With HSEsol+SOC, we obtain for trigonal IrRu2O6 (P-3m1, #164) (biaxial ε_∥ = -0.8%, (0001) plane) a density of states N(E) averaged over approximately E_F ± 0.2 eV of 0.268 states/eV per atom. With GGA-PBEsol, we obtain for tetragonal PbRbTe2 (I4/mcm, #140) a density of states N(E) averaged over approximately E_F ± 0.2 eV of 0.359 states/eV per atom. With vdW-DF2, we obtain for La2Cr2C3 (C2/m) (on the lattice of La2Mo2C3) a density of states N(E) averaged over approximately E_F ± 0.2 eV of 0.872 states/eV per atom. With LDA, we obtain for rhombohedral moly disulfide (R-3m, #166) a density of states N(E) averaged over approximately E_F ± 0.2 eV of 0.422 states/eV per atom and a mean Fermi speed of 3.743 10⁵ m/s. With rSCAN, we obtain for orthorhombic Ni2PdPt2Co3 (Pmmm, #47) a density of states N(E) averaged over approximately E_F ± 0.2 eV of 0.819 states/eV per atom, a degree of spin polarisation around E_F of -63.50 % and a largest on-site spin moment of 2.125 μ_B. Calculations on TiCo (P4/mmm) (on the lattice of TiIr) with HSE (remark: doubtful) yield a density of states N(E) averaged over approximately E_F ± 0.2 eV of 0.454 states/eV per atom, a degree of spin polarisation around E_F of 8.33 % and a largest on-site spin moment of 1.837 μ_B. Calculations on hexagonal PbCuSc (P6_3mc, #186) with GGA-PBEsol yield a density of states N(E) averaged over approximately E_F ± 0.2 eV of 0.213 states/eV per atom, a Voigt–Reuss–Hill shear modulus of 51.25 GPa, a Hill-averaged Young's modulus of 128.2 GPa, an elastic stiffness coefficient c11 of 165.2 GPa, an elastic stiffness coefficient c12 of 73.84 GPa and an elastic stiffness coefficient c13 of 46.77 GPa. With TPSS, we obtain for rhombohedral InSc2O (R-3m, #166) a density of states N(E) averaged over approximately E_F ± 0.2 eV of 0.316 states/eV per atom and a mean Fermi speed of 4.865 10⁵ m/s. Calculations on TaW3C2N2 (Cm) (+1.6% uniaxial strain along [001], other dimensions held) with optB88-vdW yield a density of states N(E) averaged over approximately E_F ± 0.2 eV of 0.238 states/eV per atom. Calculations on tetragonal Ga5CoLu (P4/mmm, #123) (+1.6% uniaxial deformation along [110]) with GGA-PBEsol yield a density of states N(E) averaged over approximately E_F ± 0.2 eV of 0.279 states/eV per atom, an E(ε) − E(0) of 1.513 meV per atom and a stress along the uniaxial loading direction (positive for tension) of 2.001 GPa. Calculations on tetragonal Cu4Ni3Fe (I4/mmm, #139) (at a pressure of 15 GPa) with GGA-PBEsol yield a density of states N(E) averaged over approximately E_F ± 0.2 eV of 0.885 states/eV per atom, a degree of spin polarisation around E_F of -42.87 % and a largest on-site spin moment of 2.702 μ_B. With rSCAN, we obtain for Si7C (Pm) (+3% biaxial strain in the (100) plane) a density of states N(E) averaged over approximately E_F ± 0.2 eV of 0.050 states/eV per atom. Calculations on La6CoSn2 (P-62m) with v2-sregTM yield a density of states N(E) averaged over approximately E_F ± 0.2 eV of 1.373 states/eV per atom. With LDA, we obtain for trigonal TiSi3VC5 (P3m1, #156) a density of states N(E) averaged over approximately E_F ± 0.2 eV of 0.354 states/eV per atom. With TPSS, we obtain for AlIn2N2P (P3m1) a density of states N(E) averaged over approximately E_F ± 0.2 eV of 0.131 states/eV per atom. With GGA-PBEsol, we obtain for rhombohedral ordered Sn0.6Ge0.1Si0.3 (R3m, #160) (biaxial ε_∥ = +1.5%, (0001) plane) (remark: doubtful: the k-mesh, or the interpolation on it, may be too coarse) a density of states N(E) averaged over approximately E_F ± 0.2 eV of 0.113 states/eV per atom. With BEEF-vdW, we obtain for TaWIr6 (P-6m2) (-2% biaxial strain in the (0001) plane) a density of states N(E) averaged over approximately E_F ± 0.2 eV of 0.505 states/eV per atom, an E(ε) − E(0) of 26.98 meV per atom and a mean in-plane stress σ_∥ (positive = tensile) of -14.88 GPa. With WC, we obtain for orthorhombic PdFe3 (Immm, #71) a density of states N(E) averaged over approximately E_F ± 0.2 eV of 0.760 states/eV per atom, a mean Fermi speed of 3.468 10⁵ m/s, a degree of spin polarisation around E_F of -63.15 % and a largest on-site spin moment of 2.765 μ_B. Calculations on cubic RuScLi2O6 (Fm-3m, #225) with MS0 yield a density of states N(E) averaged over approximately E_F ± 0.2 eV of 0.328 states/eV per atom. Calculations on monoclinic Mo3Ti4 (Cm, #8) (biaxial ε_∥ = -1%, (010) plane) with HSE yield a density of states N(E) averaged over approximately E_F ± 0.2 eV of 0.744 states/eV per atom, an E(ε) − E(0) of 3.131 meV per atom and a mean in-plane stress σ_∥ (positive = tensile) of -3.149 GPa. Calculations on tetragonal CoTaGe2 (P4/nmm, #129) (same cell size and shape as HfCoGe2) with GGA-PBEsol yield a density of states N(E) averaged over approximately E_F ± 0.2 eV of 0.582 states/eV per atom, a Voigt–Reuss–Hill shear modulus of 81.71 GPa, a Hill-averaged Young's modulus of 203.6 GPa, an elastic stiffness coefficient c11 of 222.6 GPa, an elastic stiffness coefficient c12 of 90.64 GPa and an elastic stiffness coefficient c13 of 91.08 GPa. With mBEEF, we obtain for orthorhombic Pt5Mn (Cmmm, #65) a density of states N(E) averaged over approximately E_F ± 0.2 eV of 0.830 states/eV per atom, a degree of spin polarisation around E_F of 14.40 % and a largest on-site spin moment of 4.094 μ_B. Calculations on orthorhombic PtMoTiSi3 (Amm2, #38) (+2.4% uniaxial deformation along [001]) with GGA-PBEsol yield a density of states N(E) averaged over approximately E_F ± 0.2 eV of 0.594 states/eV per atom, an E(ε) − E(0) of 2.049 meV per atom and a stress along the uniaxial loading direction (positive for tension) of 1.773 GPa. With SCAN, we obtain for HfTa3Zr4 (Cmmm) a density of states N(E) averaged over approximately E_F ± 0.2 eV of 1.455 states/eV per atom. With r²SCAN, we obtain for hexagonal Al6Ga2Mn (P-62m, #189) (remark: doubtful) a density of states N(E) averaged over approximately E_F ± 0.2 eV of 0.288 states/eV per atom. With BEEF-vdW, we obtain for FeNiP (P-62m) (on the lattice of FeNiAs) a density of states N(E) averaged over approximately E_F ± 0.2 eV of 0.993 states/eV per atom, a degree of spin polarisation around E_F of -39.27 % and a largest on-site spin moment of 2.441 μ_B. With LDA, we obtain for tetragonal Mo4NbAl3 (P4/mmm, #123) (biaxial ε_∥ = -1%, (100) plane) a density of states N(E) averaged over approximately E_F ± 0.2 eV of 0.586 states/eV per atom. With SCAN, we obtain for D022-Al3Mg a density of states N(E) averaged over approximately E_F ± 0.2 eV of 0.365 states/eV per atom and a mean Fermi speed of 12.62 10⁵ m/s. With GGA-PBEsol, we obtain for orthorhombic ordered AgGe0.5Si0.5Te2 (Fmm2, #42) (+1% uniaxial deformation along [001]) a density of states N(E) averaged over approximately E_F ± 0.2 eV of 0.059 states/eV per atom, an E(ε) − E(0) of 0.190 meV per atom and a stress along the uniaxial loading direction (positive for tension) of 0.222 GPa. With HISS, we obtain for cubic Pd4AuY (F-43m, #216) (remark: doubtful) a density of states N(E) averaged over approximately E_F ± 0.2 eV of 0.426 states/eV per atom. Calculations on tetragonal PdNiPt5Si2 (I-4m2, #119) with r²SCAN yield a density of states N(E) averaged over approximately E_F ± 0.2 eV of 0.630 states/eV per atom. With HISS, we obtain for tetragonal Mo3Ta5 (P4/mmm, #123) a density of states N(E) averaged over approximately E_F ± 0.2 eV of 0.764 states/eV per atom.